We ran DFT-r2SCAN on CaYSc₂ (No. 99) and found that its reflectance (450 nm) is 47 %, its reflectance (550 nm) is 55 %, its reflectance (633 nm) is 57 % and its reflectance (650 nm) is 57 %. When Mg₂Pd₄Al₃ (No. 12) is calculated with DFT-r2SCAN, the elastic constant (C46) is 20.0 GPa. When BaCu₂CdF₈ (No. 97) is calculated with r²SCAN+U, the electrons per atom (filled shells, F 2p) is 5.8 and the band centre from the valence band top (filled shells, F 2p) is -2.10 eV. When C₁₂H₁₂ClNO₃ (No. 2) is calculated with r²SCAN+rVV10, the electron effective mass is 3.40 m_e. When Ca₂Ir₃ (No. 71) is calculated with DFT-r2SCAN, the states at Fermi level with spin-orbit coupling is 0.49 per eV per atom and the cohesive energy with spin-orbit coupling is 5.12 eV/atom. We ran DFT-r2SCAN on SrPtSnSi₂ (No. 107) and found that its permittivity at 633 nm (ε1) is 1.1 and its permittivity at 633 nm (ε2) is 15. We ran DFT-r2SCAN on NbMnB (P-62m) and found that its unscreened plasma energy of free electrons is 2.25 eV, its least unscreened plasma energy over polarisations is 1.95 eV, its lowest plasmon is 23.41 eV, its sunlight absorbed by an opaque piece is 43 %, its daylight through a 10 nm film is 14 % and its width of hyperbolic range is 0.00 eV. When BaAu₂Ga₅ (No. 12) is calculated with DFT-r2SCAN, the reflectance (450 nm) is 67 %, the reflectance (550 nm) is 65 %, the reflectance (633 nm) is 66 % and the reflectance (650 nm) is 65 %. When Rb₂PdI₄ (No. 123) is calculated with r²SCAN+rVV10, the volume is 44.0 Å³/atom. When CoNi5Pt2 (C2/m) is calculated with DFT-r2SCAN, the electrons per atom (filled shells, Co 3d) is 7.7, the band centre from the Fermi level (filled shells, Co 3d) is -2.70 eV, the electrons per atom (filled shells, Ni 3d) is 8.8, the band centre from the Fermi level (filled shells, Ni 3d) is -2.24 eV, the electrons per atom (filled shells, Pt 5d) is 9.0 and the band centre from the Fermi level (filled shells, Pt 5d) is -4.09 eV. When Cs₂UO₂Se₂ (No. 12) is calculated with r²SCAN+rVV10, the distance to the next valence band is 0.05 eV. We ran DFT-r2SCAN on ordered Ba₀.₅Sr₀.₅Zn₂ (No. 71) and found that its mean Bader basin volume (Ba) is 29.1 Å³, its mean Bader basin volume (Sr) is 21.6 Å³ and its mean Bader basin volume (Zn) is 27.3 Å³. When ScMgGa₂ (No. 63) is calculated with DFT-r2SCAN, the permittivity at 633 nm (ε1) is 0.43 and the permittivity at 633 nm (ε2) is 22. We ran DFT-r2SCAN on Sr2InGe (P21/m) and found that its mean Bader basin volume (Sr) is 22.7 Å³, its mean Bader basin volume (In) is 43.2 Å³ and its mean Bader basin volume (Ge) is 41.6 Å³. We ran r²SCAN+rVV10 on NiSe₄ (No. 14) and found that its resistivity times mean free path along worst axis is 58.0 ×10⁻¹⁶ Ω m² and its spin polarisation of current is 30 %. When Au₂AgGa (No. 123) is calculated with DFT-r2SCAN, the absorption of a small sphere in water (400 to 700 nm) is 18 μm²/μm³ and the absorption of a small sphere in water (700 to 1350 nm) is 3.1 μm²/μm³. When C₁₇H₁₅BrN₂O₃ (No. 2) is calculated with r²SCAN+rVV10 shifted to the HSE06 gap, the refractive index at 589 nm (at 12° from a) is 1.65, the refractive index at 589 nm (at 23° from c) is 1.83 and the refractive index at 589 nm (nearly perpendicular to the ac plane) is 1.90. When K₅Hf₂F₁₃ (No. 12) is calculated with r²SCAN shifted to the HSE06 gap, the onset of direct absorption at 1 per μm is 9.21 eV, the theoretical onset above band gap is 0.45 eV, the onset of direct absorption at 10 per μm is 9.76 eV, the direct absorption at 589 nm is 0.00 per μm and the efficiency of an ideal solar cell 0.5 μm thick by direct absorption is 0.0 %. We ran DFT-r2SCAN on ScTaRh₂ (No. 123) and found that its wavelength (dip in reflectance) is 390 nm and its reflectance (dip in reflectance) is 42 %. We ran DFT-HSE06 on LiNiIrO4 (Imma) and found that its theoretical band gap is 0.78 eV. We ran DFT-r2SCAN on Nb6WRh (Pm-3) and found that its formation energy is -0.14 eV/atom. When C₁₄H₁₈N₄ (No. 7) is calculated with r²SCAN+rVV10 shifted to the HSE06 gap, the onset of direct absorption at 1 per μm is 3.67 eV, the theoretical onset above band gap is 0.05 eV, the onset of direct absorption at 10 per μm is 3.70 eV, the direct absorption at 589 nm is 0.00 per μm and the efficiency of an ideal solar cell 0.5 μm thick by direct absorption is 0.6 %. When Fe7Ir (I4/mmm) is calculated with DFT-r2SCAN, the reflectance (450 nm) is 49 %, the reflectance (550 nm) is 55 %, the reflectance (633 nm) is 58 % and the reflectance (650 nm) is 58 %. We ran DFT-r2SCAN on MgCoSb (No. 166) and found that its volume is 18.0 Å³/atom.